First-principles data

At the r2SCAN level, Z-phase TaCrN [P4/nmm] (remark: doubtful) shows a N(E) within ~0.4 eV of EF of 0.308 states/eV per atom.
According to LDA, BaIr2O6 [No. 162] has a V/N of 14.4 A^3/atom.
At the r2SCAN level, TiVSi2 [Pmc21] shows an electron-phonon coupling parameter of 0.424 and an electronic MFP λe (T = 300 K) of 3.350 nm.
At the r2SCAN+D3(BJ) level, Ac4N2TeSeI2 [No. 8] shows a V/N of 32.9 A^3/atom.
At the HSE06+D3 level, Sn3ZnO4 [No. 38] (-1% biaxial strain parallel to (001)) (remark: without LO-TO splitting) shows a highest Γ-point phonon frequency of 549 cm^-1.
At the HSE06 level, TaRh2Ni [No. 123] shows a ΔEf of -0.63 eV/atom.
According to PET-OMat-S (machine-learned potential), Sr2TiSnO6 [I4/m] has a V/N of 13.0 A^3/atom.
According to LAK, CaYS2 [No. 123] has a V/N of 22.3 A^3/atom.
According to PBEsol, monoclinic ZrO2 (ε_[010] = -2.4%, uniaxial) has a lowest Γ-point phonon frequency excluding acoustic modes (imaginary reported as negative) of 80.52 cm^-1, a κl,avg (300 K) of 10.56 W/m·K and a lattice thermal conductivity (κxx + κyy + κzz)/3 at room temperature with one isotope per element of 10.66 W/m·K. In experiments on unstrained ZrO2 (monoclinic, P21/c), the thermal conductivity is 7.1 W/(m K) (ceramic, 298 K).
According to PET-OMAD-S (machine-learned potential), AgInI4 [No. 82] (at a pressure of 3 GPa) has a V/N of 33.2 A^3/atom.
At the LDA level, InGa3SbAs3 [Amm2] (at 2 GPa) shows a calculated band gap of 0.00 eV.
At the r2SCAN level, Mg3Cd4S5Se2 [R3m] shows a V/N of 25.2 A^3/atom.
At the PET-OMAD-S (machine-learned potential) level, LaAuGa2 [No. 166] shows a ΔEf of -0.68 eV/atom.
According to HSE06, Zr3MoIr2 [No. 65] has a V/N of 17.7 A^3/atom.
According to PBEsol, Y3Bi5O4 [No. 5] (fixed Y3Sc5O4 cell) has a calculated band gap of 0.00 eV.
According to HSE12s, W3Ta [Pm-3n] has a calculated band gap of 0.00 eV.